First-principles data

According to HSE06, BeB2S4 (P4_2/m) has a computed minimum direct band gap of 3.73 eV. At the PBE level, ferric chloride (R-3) shows a net magnetic moment μ of 0.00 μB per atom. At the r2SCAN+rVV10 level, TaCCl (Pmmn) (no spin) shows a computed energy band gap of 0.00 eV. At the r2SCAN+U+rVV10 level, CuMoCl4 (P2_1/c) shows a net magnetic moment μ of 0.00 μB per atom. According to r2SCAN+U+rVV10, Cs2MnF5 (P4/mmm) has a net magnetic moment μ of 0.00 μB per atom. According to HSE06, BeCo2O4 (Fd-3m) has a computed minimum direct band gap of 4.07 eV. At the PBE level, Sc2OSe (P4/mmm) shows an atomic volume of 17.2 Å³ per atom. According to PBE, RbSn (C2/c) has a formation energy per atom of -0.28 eV/atom.